First-principles data

Sc4RhCu2In in R-3m, +1.5% shear, axes [0001] and [1-100] by r²SCAN -> mean distance to the nearest neighbour 2.769 Å, shortest distance from Cu to its first shell of neighbours 2.779 Å, longest distance from Cu to its first shell of neighbours 3.424 Å
Zr4N2O5 in I4cm, biaxial ε∥ = +2%, (110) plane by r²SCAN -> lowest optical phonon at the zone centre (negative if imaginary) 100.3 cm⁻¹, mean electronic relative permittivity 5.992, long-wavelength refractive index (mean over directions) 2.448
CoAg in R-3m, no spin by LDA (remark: doubtful: it includes the strain energy of another functional's geometry) -> energy relative to the ferromagnetic start 215.7 meV per Co atom
NbV3 in P4/nmm by GGA-PBEsol -> lowest optical phonon at the zone centre (negative if imaginary) 29.93 cm⁻¹